DFT results

the reaction Mo(N(CH3)2)4* → Mo(CH3NCH2)(N(CH3)2)3* + H* on Mo(110) precovered with 11.4 H per nm² (1.75 nm² cell) was studied in harmonic transition-state theory on RPBE//rev-vdW-DF2 (remark: may be too fast, as any rise to the separated fragments isn't counted), where its log10 of the probability of reaction per impinging gas molecule at 300 °C, provided the layer does not block it equals -22.2.